First-principles data

According to HSE, a Zn atom (bonded to 4 O at 1.96 to 2.07 Å; 2.4 Å from the defect's centre; 6.9 Å into the amorphous InGaZnO4 from the interface) at an O vacancy with added F (charge +1; 6.0 Å into the amorphous InGaZnO4 from the interface) in a stack of amorphous Al2O3 on amorphous InGaZnO4 (remark: one small model of the interface; includes a wider rearrangement of the stack) has a ground-state Zn partial charge from intrinsic atomic orbitals of 1.53 e.